DFT results

## GaN(10-10), with one OH on each top Ga and one H on each top N, after adsorbing 1.0 HF per nm², 0.99 nm² cell
r²SCAN+rVV10 results
remark: a rebuilt layer, which a real surface needn't reach; from a provisional projection
avg. ICOHP (Ga–N back bonds, intact), before modification, surface Ga binding 1 added F: -5.53 eV
average Ga-N back-bond ICOHP after surface modification (unbroken bonds, surface Ga with 1 added F): -5.91 eV